DFT results

Mg2BeSe3 (Cmc21, No. 36) by r2SCAN meta-GGA -> density 3.56 g/cm3, formation energy with respect to competing phases 30 meV atom⁻¹, cohesive energy (E_coh) 3.73 eV/atom
half-Heusler MnPdSb, transition: Curie by PBE linear response, mean field -> Curie temperature T_C in the mean-field approximation (linear-response method) 937 K